{"compound": "Ga2Al2GeO8", "space_group": "C2/m", "system": "(001) surface, 22.9 Å film", "method": "LDA", "EA [eV]": 5.59}
{"compound": "monoclinic In2TeSe", "space_group": "C2/m", "system": "freestanding sheet, 2L", "method": "HSE06@PBE", "EA [eV]": 3.81}
{"compound": "trigonal GaAl2As3", "space_group": "P3m1", "system": "(11-20)-oriented surface, thickness t = 8.0 Å", "method": "LDA", "EA [eV]": 4.27}
{"compound": "Pb6S3SeTe2", "space_group": "P2/m", "system": "(110) surface, 7.6 Å film", "method": "PBE", "EA [eV]": 4.13}
{"compound": "tetragonal SiS2", "space_group": "I-42d", "system": "(110) surface, 11.4 Å film", "method": "MS2", "EA [eV]": 4.18}
{"compound": "hexagonal PbHgSeTe", "space_group": "P6_3mc", "system": "freestanding sheet, 1 monolayer", "method": "HSEsol", "remark": "doubtful", "EA [eV]": 5.27}
{"compound": "BaTe", "system": "(110)-oriented slab, approximately 10 Å thick, with Pb on the outermost Ba sites", "method": "PBEsol", "EA [eV]": 4.54}
{"compound": "orthorhombic TiGeO4", "space_group": "Cmmm", "system": "(010)-oriented surface, thickness t = 9.6 Å", "method": "r2SCAN", "EA [eV]": 6.61}
{"compound": "trigonal InGaSe2", "space_group": "P3m1", "system": "freestanding sheet, 1 monolayer", "method": "PBE0@PBE", "remark": "doubtful", "EA [eV]": 3.82}
{"compound": "trigonal MgZnO2", "space_group": "P3m1", "system": "(11-20)-oriented surface, thickness t = 4.9 Å", "method": "PBEsol", "EA [eV]": 3.49}
{"compound": "BiSbSe3", "space_group": "R3m", "system": "sheet, 2 layers", "method": "PBE+D3(BJ)", "remark": "doubtful", "EA [eV]": 4.94}
{"compound": "SrMg2N2", "space_group": "P-3m1", "system": "(11-20) surface, 5.5 Å film", "method": "PBE+D3(BJ)", "EA [eV]": 2.63}
{"compound": "rhombohedral GaAlNAs", "space_group": "R3m", "system": "(11-20)-oriented surface, thickness t = 5.4 Å", "method": "PBEsol", "EA [eV]": 4.82}
{"compound": "wurtzite MgO", "space_group": "P6_3mc", "system": "(10-10)-oriented surface, thickness t = 14.3 Å", "method": "LAK", "EA [eV]": 2.35, "experiment": "MgO (rocksalt, Fm-3m): electron affinity = 0.85 eV (300 K)"}
{"compound": "orthorhombic SnGeO4", "space_group": "Cmmm", "system": "(010)-oriented surface, thickness t = 9.8 Å", "method": "BLYP", "EA [eV]": 6.04}
{"compound": "orthorhombic PbF2", "space_group": "P2_12_12_1", "system": "(001)-oriented surface, thickness t = 8.0 Å", "method": "PBEsol", "EA [eV]": 2.04}